DFT results

Calculations on V substituting for Ti (site 2 of 2) in HfTi2TaSi8 in Pm (1 in 4) with optB88-vdW yield an average DOS within approximately ±0.4 eV of the Fermi level of 0.411 states/eV per atom.
With r²SCAN, we obtain for Vac_{Ta}× in rocksalt TaC in Fm-3m (cell size N_atoms = 32) an average DOS within approximately ±0.4 eV of the Fermi level of 0.281 states/eV per atom.
With GGA-PBE, we obtain for Vac_{C}× in B1 TiC (cell size N_atoms = 32) an average DOS within approximately ±0.4 eV of the Fermi level of 0.233 states/eV per atom.
With LAK, we obtain for a neutral Nb-on-Ti antisite in NbTiS4 in P-6m2 (24-atom cell) (remark: doubtful: the cells may differ in a second way, such as a distortion that only some of them made, so their differences needn't come from the stated change) an average DOS within approximately ±0.4 eV of the Fermi level of 0.577 states/eV per atom.
Calculations on CdSnSb2 in R3m with GGA-PBE yield an average DOS within approximately ±0.4 eV of the Fermi level of 0.256 states/eV per atom.
With GGA-PBEsol, we obtain for Sc_{Zr} (site 2 of 2) in MoZr3C4 in C2/m (16.7% Sc substitution) an average DOS within approximately ±0.4 eV of the Fermi level of 0.294 states/eV per atom.
Calculations on Vac_{Sc}× in Fe4ScY in F-43m (cell size N_atoms = 24) with LDA yield an average DOS within approximately ±0.4 eV of the Fermi level of 1.055 states/eV per atom, a DOS spin polarization near EF of -19.99 %, a total spin moment ms of the cell of 23.55 μ_B and a largest atomic spin magnetic moment of 1.631 μ_B.
Calculations on a neutral Hf vacancy in HfMo2 in Fd-3m (24-atom cell) with GGA-PBEsol yield an average DOS within approximately ±0.4 eV of the Fermi level of 0.794 states/eV per atom.